Simulation summary

crystal; system; method; mean Si–Si distance (defect Si to 4 neighbours) [Å]; net μ_spin [μB]
4H-SiC; pair made of a Si antisite on the C site and a S atom occupying a C lattice site (Si_C–S_C), 4H, q = +2, C1 defect symmetry; DFT-r2SCAN; 2.143; 0